{"formula": "Cs3Ru2Cl9", "sg": "R3m", "xc": "r2SCAN+rVV10", "magnetic moment [μ_B/atom]": 0.00}
{"formula": "hexagonal CsF6LiZr", "sg": "P6322", "xc": "r²SCAN", "magnetic moment [μ_B/atom]": 0.00}
{"formula": "tetragonal NaP2Pd4", "sg": "P42/mnm", "xc": "r2SCAN+rVV10", "magnetic moment [μ_B/atom]": 0.00}
{"formula": "orthorhombic LiMg5MnNiO8", "sg": "Immm", "xc": "r2SCAN+rVV10", "magnetic moment [μ_B/atom]": 0.00}
{"formula": "orthorhombic CoSc3", "sg": "Cmcm", "xc": "PBE", "magnetic moment [μ_B/atom]": 0.00}
{"formula": "tetragonal AlGe3O8Rb", "sg": "P42/m", "xc": "r2SCAN+rVV10", "magnetic moment [μ_B/atom]": 0.00}
{"formula": "triclinic CrF6Mn", "sg": "P-1", "xc": "PBE", "magnetic moment [μ_B/atom]": 0.00}
{"formula": "ilmenite FeO3Ti", "xc": "PBE", "magnetic moment [μ_B/atom]": 0.80}
{"formula": "Al3CrO6", "sg": "R32", "xc": "r2SCAN+U", "magnetic moment [μ_B/atom]": 0.00}
{"formula": "TlLaF6", "sg": "C2", "xc": "PBEsol", "magnetic moment [μ_B/atom]": 0.00}
{"formula": "orthorhombic AsCoSc", "sg": "Pnma", "xc": "r²SCAN", "magnetic moment [μ_B/atom]": 0.32}
{"formula": "monoclinic RhRu2S3Sb3", "sg": "Pc", "xc": "PBE", "magnetic moment [μ_B/atom]": 0.00}